Computed values

reaction Pt(CH3)3(Cp)* → Pt(CH3)3* + (Cp)* on Si-terminated PtSi(011) (axes b < a < c) precovered with 5.7 Cl per nm², slab cell with a surface area of 1.58 nm² by harmonic transition-state theory on RPBE//rev-vdW-DF2 (remark: the surface itself rearranges; the layer rearranges into a higher form than its reference, and a lower one may exist; DFT didn't follow the whole path; may be too fast, as any rise to the separated fragments isn't counted; the reactant is unbound in this method, so this means little) => log10 kf(200 °C) in s⁻¹ -9.6, log10 kf(300 °C) in s⁻¹ -5.8, log10 kf(400 °C) in s⁻¹ -3.2
N on O's site with added H near the interface of amorphous SiO2 on amorphous InGaZnO4, 3.0 Å into the amorphous InGaZnO4 from interface 1 by hybrid DFT (HSE06) (remark: one site in one model; the passivant doesn't stay bonded at the defect; its depth differs with its charge; this method missed its lab check) => isotropic 14N hyperfine splitting constant of the atom bearing the most spin density, in the +3 charge state 38.3 MHz